| compound | space group | system | theory | result | measured |
|---|---|---|---|---|---|
| HgIn2S4 | P-42m | - | PET-OMAD-S+D3(BJ) (machine-learned potential) | wavenumber of the lowest-lying optical phonon at the Brillouin zone centre (negative if imaginary) 44.74 cm^-1 | - |
| CdCl2-type MgCl2 | - | at a pressure of 2 GPa | PBE+D3(BJ) | wavenumber of the lowest-lying optical phonon at the Brillouin zone centre (negative if imaginary) 166.5 cm^-1; mean high-frequency relative permittivity 3.023; n_avg (long-wavelength limit, mean over directions) 1.739; n_e − n_o -0.047 | MgCl2 (R-3m) at ambient pressure: refractive index = 1.59 (298 K) |
| ZrSiC2 | Pm | - | PET-OMAD-S (machine-learned potential) | mean atomic volume 12.4 Å³/atom | - |
| Ga5AlP3As3 | Pm | - | PET-OMAD-S+D3(BJ) (machine-learned potential) | mean atomic volume 20.8 Å³/atom | - |